We ran optB88-vdW on a neutral C vacancy in diamond (C) (54-atom cell, from the pure elements) (remark: doubtful: it includes the strain energy of another functional's geometry) and found that its defect formation enthalpy ΔHf is 6.36 eV. As measured, C (graphite, P63/mmc) has a vacancy formation energy of 7 eV. When Pb2ZrTiO6 [P4mm] is calculated with DFT (PBEsol), the ΔHf is -2.49 eV per atom.